DFT results

- vacant As site near the interface of Al$_{2}$O$_{3}$ with As-terminated In$_{0.5}$Ga$_{0.5}$As(001), 3.8 Å into the In0.5Ga0.5As from interface 1, the upper As-terminated (001) face of In0.5Ga0.5As against Al2O3, at a site bonded to 2 Ga + 2 In: HISS (remark: one site in one model; shallow levels aren't counted; the defect moves or rebonds away from this site; includes a wider rearrangement of the stack) energetically favoured charge state with E$_{F}$ at the top of the In$_{0.5}$Ga$_{0.5}$As valence band 1 e, stable charge state at the CBM of In$_{0.5}$Ga$_{0.5}$As -3 e
- alpha-quartz GeO$_{2}$ (P3$_{1}$21), Mg on the Ge site, charge +1, spin 3/2, about C2 symmetry, nucleus: O with 1 Ge at 1.82 Å and 1 Mg at 1.97 Å, with the most spin, mean of 2 alike: r2SCAN on HSE06 geometries (remark: a lower, rearranged state exists; the ground state is unsure; in a test radical the isotropic part was over 25% off the all-electron value) ¹⁷O hyperfine coupling (A$_{xx}$ + A$_{yy}$ + A$_{zz}$)/3 -31.1 MHz, uniaxial hyperfine constant b of the oxygen-17 nucleus (A∥ = a + 2b) -41.8 MHz
- Zr on B's site in free-standing monolayer h-BN: r2SCAN+rVV10+SOC (remark: the electrons may not be bound; such values missed their lab check) acceptor ionization energy (−/0) 4.83 eV, (0/-1) transition level referenced to vacuum -1.21 eV
- amorphous In-Zn oxide (In:Zn = 1:3), O atom (bonded to 4 Zn; 3.03 Å from the defect) at an O vacancy holding one H (charge +1; as H on metal; the missing O was bonded to 1 In and 3 Zn; nearest metals Zn at 2.0 Å, Zn at 2.1 Å, In at 2.4 Å, Zn at 2.8 Å and Zn at 3.4 Å): r2SCAN meta-GGA (remark: not checked against measurements; a learned potential made the glass; without the cell's charged background, about 0.2 eV higher per unit of positive charge; with the core hole its sign may differ) O 1s binding energy shift without final-state effects, relative to the O average in the defect-free film 0.02 eV, O 1s binding energy shift in the initial-state approximation, relative to the same atom without the defect -0.09 eV
- pristine GaN(10$\bar{1}$0), C atom (bonded to 2 H and C, and to N of the surface) of intact adsorbed C2H4, coverage 1.01 per nm²: r2SCAN+rVV10 C-H bond distance 1.10 Å, internuclear distance of the carbon-carbon bond 1.54 Å, C–N bond length to the surface 1.52 Å, height h above the top non-H atom of the adsorbate-free slab 1.5 Å
- reaction Ti(NH3)CpCl3* → TiCpCl3* + NH3* on N/Ti-terminated TiN(100): harmonic transition-state theory on RPBE//rev-vdW-DF2 (remark: an adsorbed state has a lower form, perhaps behind a barrier) log₁₀(k_−1/s⁻¹), reverse step, per site with θ = 1 for each reacting adsorbate, T = 300 °C 6.6
- 4H-SiC, complex of B on the C site and P on the Si site, 4H polytype, charge +1, spin 1/2, on the quasi-cubic site of C and the quasi-cubic site of Si, about C1 symmetry, nucleus: C with 4 Si at 1.89 to 1.91 Å, 3.07 Å from the atom with the most spin, mean of 2 alike: HSE06 hybrid DFT ¹³C Fermi contact term a 15.2 MHz, anisotropic ¹³C HFC A$_{aniso}$ (A∥ = A$_{iso}$ + 2A_aniso) 11.5 MHz, spin-up minus spin-down electron count in the atom's Voronoi cell 0.104 electrons, local s-channel spin population (PAW-sphere projection) 0.004 electrons, p-orbital spin population in the atom's PAW sphere 0.063 electrons
- a-In-Ga-O (cation ratio In:Ga = 1:1), In atom (with a share of the trapped electrons; neighbours O at 2.08, 2.10, 2.12 and 2.19 Å; nearest metal In at 3.00 Å; 1.97 Å from the defect) at an O vacancy (charge 0; the missing O was bonded to 3 In and 1 Ga; nearest metals In at 1.6 Å, In at 2.0 Å, Ga at 2.4 Å, In at 2.4 Å and In at 3.7 Å): LAK ΔSCF on r2SCAN geometries (remark: not checked against measurements; a learned potential made the glass) E$_{B}$(In 3d) − ⟨E$_{B}$(In 3d, defect-free film)⟩ -0.12 eV